Simulation summary

Calculations on ZrGe5N8 in I-4 with HSE yield an atomic volume of 11.9 Å^3/atom.

Calculations on PdPt5NiSn in Pmmm with r²SCAN yield an average distance from Pt to its 12 nearest neighbors of 2.783 Å.

Calculations on a (0001) film of Y4Ru2Ag (about 8 Å thick (on the ordered crystal's own axes)) with r²SCAN yield a density of states within about 0.2 eV of the Fermi energy of 0.530 states/eV per atom.

With r²SCAN, we obtain for the (010) face of Y-Zn-Sn compound Y2ZnSn in P2_1/m (6.3 Å film) a density of states within about 0.2 eV of the Fermi energy of 0.841 states/eV per atom.

With optB88-vdW, we obtain for the (001) face of Ta-Pd compound TaPd3 in Pmmn (4.8 Å film) (remark: doubtful) a density of states within about 0.2 eV of the Fermi energy of 0.668 states/eV per atom.

In the lab, undoped Si (4H, P63/mmc) shows an optical gap of 1.2 eV (single crystal). With r2SCANh, we obtain for W substituting for Si in hexagonal diamond Si in P63/mmc (1 in 36) a theoretical max. energy gap near EF of 1.107 eV, a theoretical electronic gap between occupied and empty levels of 1.107 eV, a net magnetic moment of the simulation cell (spin only) of 2 μ_B and a maximum site-projected spin moment of 1.329 μ_B.

Calculations on the Mg_Co defect in cobalt nickel silicide CoNiSi in Pnma (1 in 8) with GGA-PBEsol yield a density of states within about 0.4 eV of the Fermi energy of 0.649 states/eV per atom.

Calculations on Ba substituting for Rb in Rb2ZrBr6 in I4/m (1 in 8) with PET-OMat-S (machine-learned potential) yield a ΔE_sub of -1.15 eV.

With r²SCAN, we obtain for L11 AuCu(11-20) surface (12.7 Å film) a ⟨dNN⟩ of 2.626 Å, a film thickness (nucleus to nucleus) of 11.28 Å and a shortest nearest-neighbor distance of 2.521 Å.

Calculations on Ca2Pt6Pd2P in Cm with r²SCAN yield a density of states within about 0.4 eV of the Fermi energy of 0.466 states/eV per atom.

With MACE-MPA-0 (machine-learned potential), we obtain for the magnesium zinc oxide Mg4Zn3O7 in R3m an incompressibility of 161 GPa.

Calculations on an atomically thin sheet of Hf2ZrS3Se3 in P31m (2 layers) with HSEsol+SOC yield a theoretical band gap Eg of 1.21 eV.

With r2SCAN+rVV10, we obtain for a neutral Sc vacancy (11-fold site) in Sc4N2Se3 in C2/m (27-atom cell) (remark: doubtful) a net magnetic moment of the simulation cell (spin only) of 1.08 μ_B.

Calculations on the (100) face of Pt-Ag-Ga compound Pt2AgGa2 in P4/mbm (3.7 Å film) with HSE (remark: doubtful: it includes the strain energy of another functional's geometry) yield an E_surf of 1.52 J m⁻².

Calculations on the Ge_Ti defect (14-fold site) in Ti in P6/mmm (1 in 36) with GGA-PBEsol yield a density of states within about 0.4 eV of the Fermi energy of 1.124 states/eV per atom.

With r²SCAN, we obtain for the (001) face of Ti-W compound Ti3W in Cmcm (8.8 Å film) an electron work function of 4.30 eV.